Simulation summary

single Mo adatom on Cu(100) with Pd in a quarter of its top layer by r²SCAN+rVV10 (remark: the added element's arrangement is assumed) → nearest Cu neighbor distance in the transition-state geometry of the most favorable hop 2.48 Å, adatom z coordinate at the saddle point of the easiest hop, with the clean surface's topmost atom at z = 0 2.02 Å, Bader charge at the saddle point of the lowest-barrier hop 0.43 e, adatom local spin magnetic moment, magnitude, by Hirshfeld analysis at the saddle of the minimum-barrier hop 4.37 μB